crystal, space group, method, result
V2CoRhGe2, Pm, r2SCAN shifted to the HSE06 gap, long-wavelength limit of the optical refractive index n∞ 4.65; clamped-ion dielectric permittivity ε(∞) 21.6; n at 589 nm 7.58; long-wavelength birefringence 0.079; Δn at 589 nm 0.467; direct absorption onset at α = 1 μm⁻¹ 1.58 eV
BaCmCl5, C2/c, r2SCAN+rVV10, average Bader volume per Ba atom 26.0 Å³; average Bader volume of Cm 18.3 Å³; average Bader volume per Cl atom 27.6 Å³